First-principles data

Compound  Symmetry  Method  Remark  Result
Rb₂MoAs₂O₉  P1̄  r²SCAN  -  mean atoms-in-molecules (AIM) charge on Rb 0.91 e; mean atoms-in-molecules (AIM) charge on Mo 2.84 e; mean atoms-in-molecules (AIM) charge on As 2.80 e; mean atoms-in-molecules (AIM) charge on O -1.14 e
W₂RuIr  Pmma  r²SCAN  -  tungsten 5d occupation number per atom 4.9; occupied W 5d band center relative to the Fermi level -3.04 eV; ruthenium 4d occupation number per atom 7.2; occupied Ru 4d band center relative to the Fermi level -2.79 eV; iridium 5d occupation number per atom 7.8; occupied Ir 5d band center relative to the Fermi level -3.63 eV
Ag2ZnIn  P4mm  r²SCAN  -  indium 5p occupation number per atom 2.6; occupied In 5p band center relative to the Fermi level -3.54 eV
CaCoGa₆  P4/mmm  r²SCAN  metallic, and in good metals electrons carry most of the heat  ratio of bulk to shear moduli (K/G) 2.10; speed of sound (longitudinal) 4.65 km/s; transverse elastic wave velocity vt 2.51 km/s; mean sound velocity vm 2.80 km/s; Debye temperature (ΘD) 321 K; κ_min 0.80 W/(m K)
Li₃Y₂MnS₆  P1̄  r²SCAN  -  mean atomic volume 19.2 Å^3/atom
Ru₂IrGa₄  I4/mmm  r²SCAN  -  second-order elastic constant C11 320 GPa; second-order elastic constant C12 131 GPa; second-order elastic constant C13 135 GPa; second-order elastic constant C33 312 GPa; second-order elastic constant C44 105 GPa; second-order elastic constant C66 98.3 GPa
Ba₂Cu₃Au  Fmmm  r²SCAN  -  shortest Cu–Cu bond length 2.47 Å; minimum copper–gold bond distance d_min 2.66 Å; minimum barium–copper bond distance d_min 3.34 Å; minimum barium–gold bond distance d_min 3.40 Å
Ba₂TiO₃(TeO₃)  R3  r²SCAN  -  hole eff. mass (ab plane) 0.91 m0; hole effective mass along [001] 0.86 m0
KSr₂TaO₅  Immm  r²SCAN  -  potassium 3p occupation number per atom 6.0; occupied K 3p band center relative to the valence band maximum -12.40 eV; tantalum 5d occupation number per atom 2.4; occupied Ta 5d band center relative to the valence band maximum -3.30 eV; oxygen 2p occupation number per atom 5.1; occupied O 2p band center relative to the valence band maximum -1.74 eV
Cu3Au-type Pt₃Zn  -  r²SCAN  -  real part ε1 of the complex permittivity for 633 nm light -5.5; imaginary permittivity ε″ at 633 nm 27
NdSb2  Cmce  r²SCAN+rVV10  -  absorptive part of the interband relative permittivity at 3 eV 14; absorptive part of the interband relative permittivity at 5 eV 9.7
CoIr3  Imm2  r²SCAN  -  real part ε1 of the complex permittivity for 633 nm light -7.5; imaginary permittivity ε″ at 633 nm 42
C32H30N4O10  P-1  r²SCAN+rVV10  -  ⟨V_Bader⟩(C) 9.3 Å^3; ⟨V_Bader⟩(H) 5.2 Å^3; ⟨V_Bader⟩(O) 17.3 Å^3; ⟨V_Bader⟩(N) 14.4 Å^3
Y₃Sc₂Al₃O₁₂ garnet  -  r²SCAN  -  shear modulus μ 91.8 GPa; modulus of elasticity 234 GPa; Poisson's coefficient ν 0.27; density 4.46 g/cc; bulk modulus B 171 GPa; A^U 0.02
AcMgZn₂In  I4̄m2  r²SCAN  -  ħω_p (intraband, unscreened) 4.54 eV; position of the lowest plasmon resonance 11.57 eV; solar absorptance at zero transmittance 41 %; visible light transmittance of a 10 nm film 21 %; hyperbolic bandwidth 0.00 eV; mean imaginary dielectric constant ε₂ due to interband transitions at wavelengths of 800 to 2500 nm 32
β-Mg3As2  P-3m1  r²SCAN  -  bulk modulus B0 59 GPa
Ac2Be2SiO7  P-421m  r²SCAN with spin–orbit coupling  -  electronic band gap at the r2SCAN+SOC level 4.82 eV
K₂AsOF₅  I4mm  r²SCAN  -  convex hull distance ΔE_hull 4 meV atom⁻¹; atomisation energy per atom 3.85 eV atom⁻¹; density 3.17 g/cc
SrAuAl  P-6m2  r²SCAN  -  minimum gold–aluminum bond distance d_min 2.60 Å; minimum strontium–gold bond distance d_min 3.41 Å
NdSBr  P2₁/c  r²SCAN+rVV10  -  magnitude of e²qQ/h at the Br site 77.8 MHz; max. NQR freq. (Br) 43.0 MHz
Zr₂Ir₂Au  P4/mbm  r²SCAN  -  calculated VBM–CBM gap 0.00 eV
RbKIrF6  P312  HSE  -  calculated direct band gap 2.26 eV
Mg2Ni2Al  Immm  r²SCAN  -  absorptive part of the interband relative permittivity at 3 eV 12; absorptive part of the interband relative permittivity at 5 eV 4.8
Zr₂Rh₅Si  Pbam  r²SCAN  -  absorptive part of the interband relative permittivity at 0.5 eV 40; absorptive part of the interband relative permittivity at 0.75 eV 25; absorptive part of the interband relative permittivity at 1 eV 26; absorptive part of the interband relative permittivity at 1.25 eV 23; absorptive part of the interband relative permittivity at 1.5 eV 24; absorptive part of the interband relative permittivity at 2 eV 28